Compound	Symmetry	Case	Theory	Remark	Result
Nb2Rh3Pt3	Pmmm, orthorhombic	-	r2SCAN	-	average atomic basin volume of niobium from Bader analysis 11.8 Å^3; average atomic basin volume of rhodium from Bader analysis 15.0 Å^3; average atomic basin volume of platinum from Bader analysis 17.2 Å^3
Cd2OSe	Pnma, orthorhombic	-	HSE06	-	calculated energy band gap 0.41 eV
Mg2Rh4GaSn	P4/mmm, tetragonal	-	r2SCAN	-	ε2^inter(3 eV) 11; ε2^inter(5 eV) 10
Hf2IrIn	P4/mmm	-	r2SCAN	-	maximum ρλ over the transport axes 27.8 ×10⁻¹⁶ Ω m²
Li3Sc3TcO8	R-3m, rhombohedral	-	r2SCAN	-	VB1–VB2 splitting in the spin channel of the VBM 0.12 eV
C18H16CuNa2O16	P-1, triclinic	-	r2SCAN + SOC	-	orbital moment μL of Cu for spins parallel to [1 −0.01 0.27] 0.023 Bohr magnetons; orbital moment μL of Cu for spins parallel to [−0.68 0.18 1] 0.023 Bohr magnetons
NbFeNiRh	Pmmm	-	r2SCAN	metallic, and in good metals electrons carry most of the heat	K/G 1.97; longitudinal sound velocity vL 6.10 km s⁻¹; transverse wave speed cT 3.35 km s⁻¹; vm 3.74 km s⁻¹; Debye temperature 470 K; theoretical minimum κL 1.3 W/m·K
La3AuGe3	Imm2, orthorhombic	-	r2SCAN	-	largest spin magnetic moment in an atom-centered sphere 0.18 Bohr magnetons
Pd4As	P-421c, tetragonal	-	r2SCAN	-	L* (CIELAB colour) 80; color coordinate a* -1; color parameter b* 8; C* 8
YMgPd4Ga2	R-3m, rhombohedral	-	r2SCAN	-	400–700 nm absorption cross section per volume of a sphere in water in the small-particle limit 31 μm²/μm³; 700–1350 nm absorption cross section per volume of a sphere in water in the small-particle limit 3.6 μm²/μm³
Sr3Cu4Ga2	C2/m	-	r2SCAN	-	principal component of the electric field gradient at the gallium site 5.29 ×10²¹ V/m²; Ga-site field-gradient asymmetry parameter 0.34; Ga NQCC (absolute value) 21.9 MHz; highest NQR transition frequency for Ga 11.1 MHz
In3ZrF7	P1, triclinic	-	r2SCAN+rVV10	-	K0 22 GPa
FeSn3Te	Pm-3m, cubic	57Fe Mössbauer spectrum	r2SCAN+rVV10	-	chemical isomer shift of Fe relative to metallic α-iron 0.22 mm/s; electric quadrupole splitting at the iron nucleus 0.00 mm/s
FeNi2	I41/amd, tetragonal	-	r2SCAN	-	normalized volume derivative of the magnetic moment, (V/M)(dM/dV) 0.70; bulk modulus B 196 GPa
MgTi2MnIr2Al2	P-4m2, tetragonal	-	r2SCAN	-	magnetization M 0.00 μ_B/atom
NiCu2Al2	C2/c, monoclinic	-	r2SCAN	-	NN Cu–Al separation 2.47 Å; NN Ni–Al separation 2.47 Å
Hf3SiC	Cmcm	-	r2SCAN	-	mean Bader effective charge QB of Hf 1.40 e; mean Bader effective charge QB of Si -1.93 e; mean Bader effective charge QB of C -2.26 e
ZrVO4	I41/a, tetragonal	-	r2SCAN+U	-	principal component of the electric field gradient at the zirconium site 1.40 ×10²¹ V/m²; Zr-site field-gradient asymmetry parameter 0.00; Zr NQCC (absolute value) 5.96 MHz; highest NQR transition frequency for Zr 1.79 MHz; principal component of the electric field gradient at the vanadium site -2.32 ×10²¹ V/m²; V-site field-gradient asymmetry parameter 0.00
BaCaLa2In4	R-3m, rhombohedral	-	r2SCAN	-	mean ε2 over 800–2500 nm (interband only, no Drude term) 28
KAmNb6Cl18	R3	-	r2SCAN+rVV10	-	N(EF) with SOC 0.46 per eV per atom
HfZr3Si2	Fmm2	-	r2SCAN	-	single-crystal elastic constant C44 85.8 GPa; single-crystal elastic constant C55 120 GPa; single-crystal elastic constant C66 119 GPa
K2Na3Pb	R-3m, rhombohedral	-	r2SCAN	-	400–700 nm absorption cross section per volume of a sphere in water in the small-particle limit 51 μm²/μm³; 700–1350 nm absorption cross section per volume of a sphere in water in the small-particle limit 6.6 μm²/μm³
Ca3Au2	R-3, rhombohedral	-	r2SCAN	-	400–700 nm absorption cross section per volume of a sphere in water in the small-particle limit 55 μm²/μm³; 700–1350 nm absorption cross section per volume of a sphere in water in the small-particle limit 5.2 μm²/μm³
Zr2Mo	Cmcm	-	r2SCAN	-	average atomic basin volume of zirconium from Bader analysis 18.2 Å^3; average atomic basin volume of molybdenum from Bader analysis 24.7 Å^3
Cs2Sb4S7	P21/c, monoclinic	-	HSE06	-	calculated energy band gap 2.27 eV
Ba2Mg6Au3	P-62m, hexagonal	-	r2SCAN	-	mean Bader effective charge QB of Ba 1.23 e; mean Bader effective charge QB of Mg 0.88 e; mean Bader effective charge QB of Au -2.58 e
La4Co3O9	Pnma, orthorhombic	-	r2SCAN+U	-	effective mass of holes in the a direction 1.4 mₑ; effective mass of holes in the c direction 5.3 mₑ
RbLaMo2O8	P4/nnc	-	r2SCAN	-	r2SCAN gap without SOC 4.25 eV
C4H12ORe	C2/c, monoclinic	-	r2SCAN+rVV10	-	formation energy -0.15 eV/atom
Ag2Ga2Sn	C2/m, monoclinic	-	r2SCAN	-	maximum ρλ over the transport axes 13.9 ×10⁻¹⁶ Ω m²
ordered ScGa0.75Al0.25	Pmm2, orthorhombic	-	r2SCAN	-	Sc 3d PDOS at EF (states/eV/Sc atom) 1.02; Ga 4s PDOS at EF (states/eV/Ga atom) 0.012; Ga 4p PDOS at EF (states/eV/Ga atom) 0.30; Al 3p PDOS at EF (states/eV/Al atom) 0.33
Sr2MgAl	Fm-3m, cubic	-	r2SCAN	-	real part of the dielectric constant at a wavelength of 633 nm -5.3; ε″(633 nm) 19